Simulation summary

Q: What does transition-state theory on optB88-vdW//r2SCAN+rVV10 give for the reaction Hf(NMe2)4 → Hf(NMe2)3* + NMe2* (Hf(NMe2)4 = tetrakis(dimethylamido)hafnium) at a full inhibitor layer of 3-hexyne (bound by hexyne → C6H9* + ½ H2; 3.4 per nm²) on bare Co(0001) (1.47 nm² cell, gas at 10 Pa) (remark: not checked against measurements; from a constrained structure, not a true saddle; with estimated vibrations)?
A: The log10 of the rate constant from the adsorbed state in s⁻¹ at 250 °C is -25.2.

Task: estimate the r2SCAN + T-matrix and Boltzmann transport result for Mg on In's site in ZnInGaO4 (space group R3m) (ordered model, charge +1, no free-carrier scattering, 1e20 defects/cm³) (remark: this method missed its lab check on dopants that give free carriers; the defect's scattering is probably a little low; the real, disordered material conducts heat much less well).
Answer: mode-averaged phonon-defect scattering rate at 0.5 THz with only the interatomic force constants (IFCs) perturbed 0.078 ns⁻¹, mode-averaged phonon-defect scattering rate at 1 THz with only the interatomic force constants (IFCs) perturbed 1.2 ns⁻¹, mode-averaged phonon-defect scattering rate at 1.5 THz with only the interatomic force constants (IFCs) perturbed 8.0 ns⁻¹, mode-averaged phonon-defect scattering rate at 2 THz with only the interatomic force constants (IFCs) perturbed 23 ns⁻¹, mode-averaged phonon-defect scattering rate at 3 THz with only the interatomic force constants (IFCs) perturbed 61 ns⁻¹ and mode-averaged phonon-defect scattering rate at 4 THz with only the interatomic force constants (IFCs) perturbed 93 ns⁻¹

Q: What does DFT (r2SCAN) give for cleavage on the (311) plane of Al (space group Fm-3m) (cut between atomic planes 1.20 Å apart)?
A: The cleavage stress σ at an opening of 0.15 Å (unrelaxed) is 7.62 GPa, the cleavage stress σ at an opening of 0.3 Å (unrelaxed) is 12.1 GPa, the cleavage stress σ at an opening of 0.45 Å (unrelaxed) is 14.3 GPa, the cleavage stress σ at an opening of 0.6 Å (unrelaxed) is 14.8 GPa, the cleavage stress σ at an opening of 0.8 Å (unrelaxed) is 13.7 GPa and the cleavage stress σ at an opening of 1.05 Å (unrelaxed) is 11.0 GPa.

Q: What does DFT (r2SCAN) give for an O atom (bonded to 2 In, 1 Ga and 1 Zn; 3.09 Å from the defect) at an O vacancy (charge 0; the missing O was bonded to 3 In and 1 Ga; nearest metals In at 2.0 Å, In at 2.1 Å, In at 2.3 Å, Ga at 2.6 Å and In at 3.5 Å) in In-Ga-Zn oxide (amorphous, 5:1:3 metal atomic ratio) (remark: not checked against measurements; a learned potential made the glass; it may ionize in a larger cell; with the core hole its sign may differ)?
A: The initial-state ΔBE(O 1s) vs. the O mean in the defect-free film is -0.03 eV and the initial-state oxygen 1s core-electron binding energy minus that of the same atom without the defect is -0.07 eV.